Within r2SCAN meta-GGA, Ti<sub>4</sub>Ir<sub>2</sub>Co (R-3m) is found to have a magnetic moment of 0.1 μB/atom.
Within PET-OMat-S (machine-learned potential), Au<sub>6</sub>Ag<sub>5</sub>Ge (Immm) (remark: without LO-TO splitting) is found to have a highest zone-center phonon of 142 cm-1.
the (100) Y<sub>2</sub>MnAsO<sub>8</sub> surface (I-4m2) (d<sub>slab</sub> = 10.6 Å) was studied in HSE06 hybrid DFT, where its largest spin moment on one atom equals 1.609 μB.
A (110)-oriented film of Ba<sub>2</sub>MgAu (around 8 Å in thickness, indices relative to the ordered structure's axes) was studied in rev-vdW-DF2, where its work function equals 2.7 eV.
A neutral As<sub>i</sub> center in Al<sub>6</sub>P<sub>4</sub>AsSb (Pm) (simulation box of 48 atoms) was studied in DFT (PBEsol) (remark: doubtful), where its net spin moment of the cell equals 0.216 μB and its largest spin moment on one atom equals 0.036 μB.
Within HSE06 hybrid DFT, a neutral O<sub>i</sub> center in NaAgF<sub>4</sub> (I4/mcm) (24-atom cell, chemical potentials of the pure elements) (remark: doubtful: it includes the strain energy of another functional's geometry) is found to have a formation energy of 2.5 eV.
Within r2SCAN meta-GGA, MgIrLi2 (Fmmm) is found to have a lattice constant a of 5.399 Å, a lattice constant b of 5.401 Å, a lattice constant c of 7.944 Å, a density of 6.606 g/cm³, a mean distance to the nearest neighbour of 2.700 Å and a mean distance from Li to its 12 nearest neighbours of 2.737 Å.
An As<sub>N</sub> center (site 3 of 3) in Ga<sub>4</sub>Al<sub>2</sub>N<sub>5</sub>P (R3) (1/10 substitution) was studied in N12-SX, where its calculated widest gap near the Fermi level equals 1.793 eV and its calculated gap between filled and empty levels equals 1.793 eV.
Within HSE06 hybrid DFT, ordered MgZr<sub>0.5</sub>Ti<sub>0.5</sub>Ni<sub>2</sub>Bi<sub>2</sub> (I-4) is found to have a formation energy of -0.4 eV/atom.
FeCo<sub>4</sub>Ni<sub>2</sub> (R3m) was studied in DFT (PBEsol), where its magnetic moment equals 1.4 μB/atom.
Within HISS, the (10-10) Ba<sub>2</sub>SrAu<sub>6</sub> surface (P6/mmm) (d<sub>slab</sub> = 14.3 Å) is found to have a calculated band gap of 0.0 eV.
ZnMoO<sub>4</sub> (C2/c) was studied in vdW-DF2 (remark: doubtful: it includes the strain energy of another functional's geometry), where its formation energy equals -2.0 eV/atom. In experiments on ZnMoO4 (P-1), the formation enthalpy is -1139.7 kJ/mol.
Within optB88-vdW, the (001) inverse perovskite Ba<sub>3</sub>SiO surface (d<sub>slab</sub> = 11.1 Å) (remark: doubtful: it includes the strain energy of another functional's geometry) is found to have a surface energy of 0.8 J/m2.
Within r2SCAN+rVV10, a Pb<sub>Bi</sub> center in FeBi<sub>2</sub>HfO<sub>6</sub> (P2<sub>1</sub>/c) (1/8 substitution) is found to have a net spin moment of the cell of 17 μB and a largest spin moment on one atom of 3.752 μB.
the (110) CoNiSi surface (Pnma) (d<sub>slab</sub> = 4.4 Å) was studied in PET-OMat-S (machine-learned potential), where its surface energy equals 2.0 J/m2.
A Te<sub>S</sub> center in LaAuS<sub>2</sub> (Pnnm) (1/16 substitution) was studied in HSE06 hybrid DFT (remark: doubtful: it includes the strain energy of another functional's geometry), where its substitution energy equals 1.1 eV.